DFT results

With PBE+D3(BJ), we obtain for La2Ag3Cu3Al4 (Amm2) (-0.8% uniaxial strain along [010]) an electronic DOS in a window of about ±0.4 eV centered on the Fermi energy of 0.433 states/eV per atom.
Calculations on Cd3SnTe4 (Imma, No. 74) with PBE yield an electronic DOS in a window of about ±0.4 eV centered on the Fermi energy of 0.250 states/eV per atom.